Simulation summary

| formula | symmetry | system | method | remark | result | measured |
|---|---|---|---|---|---|---|
| monoclinic TiNbSi₄ | C2/m, #12 | (001) in-plane biaxial strain of +3%, no out-of-plane cell relaxation | MS2 | - | near-Fermi-level density of states (DOS, window half-width ≈ 0.4 eV) 0.429 states/eV per atom | - |
| cubic CaSiO₃ perovskite | Pm-3m, #221 | -1.5% axial strain in the [001] direction | TASK | doubtful | directionally averaged hole effective mass (harmonic mean) 0.857 m_0 | - |
| SrAu2Ga2 | P4/nmm | at 4 GPa | DFT (PBEsol) | - | calculated energy gap 0.00 eV | - |
| orthorhombic CrRuP | Pnma, #62 | +0.8% biaxial strain parallel to (001) | DFT (PBEsol) | - | maximum site-projected spin moment 2.401 μ_B; energy relative to the unstrained structure 1.749 meV atom⁻¹; half-trace of the in-plane stress tensor (compression negative) 2.910 GPa | - |
| rhombohedral TaB₂ | R-3m, #166 | - | DFT (PBEsol) | - | formation energy -0.70 eV atom⁻¹ | TaB2 (P6/mmm): formation enthalpy -209.2 kJ/mol (298 K) |
| orthorhombic La₂Cu₂AlGa₅ | Amm2, #38 | +1.2% axial strain in the [001] direction | r2SCAN meta-GGA | - | cell volume per atom 19.2 Å³/atom | - |
| H8TiP2F6 | P-3m1 | - | DD-PBE0 | - | calculated energy gap 9.60 eV | - |
| monoclinic MgAgAlSe₃ | Cm, #8 | -1% axial strain in the [010] direction | HSE06 hybrid DFT | - | unit cell dimension a 13.80 Å; unit-cell parameter b 4.022 Å; unit cell dimension c 6.065 Å; calculated density 4.345 g/cm³; mean NN distance 2.450 Å; min. Mg–1NN distance 2.531 Å | - |
| monoclinic Pb₃Zn₃SeTe₅ | Cm, #8 | - | HSE06 hybrid DFT | - | calculated energy gap 0.73 eV | - |
| IrPt3Cu2Al3 | Pmm2 | - | SCAN | doubtful: it includes the strain energy of another functional's geometry | formation energy -0.32 eV atom⁻¹ | - |
| orthorhombic Ca₂BiInS₅ | Cmc2₁, #36 | pressure: 2 GPa | DFT (PBEsol) | - | directionally averaged hole effective mass (harmonic mean) 0.645 m_0 | - |
| Cd3HgSeS3 | Imm2 | - | r2SCAN meta-GGA | - | electron band mass 0.09 m_0 | - |